{"formula": "orthorhombic Cs₂Rb₂AuBr₃", "sg": "Cmmm, orthorhombic", "xc": "HSE06", "remark": "doubtful: it includes the strain energy of another functional's geometry", "formation energy referenced to the Cmmm phases of Cs₄AuBr₃ and Rb₄AuBr₃ [meV per atom]": 8.226}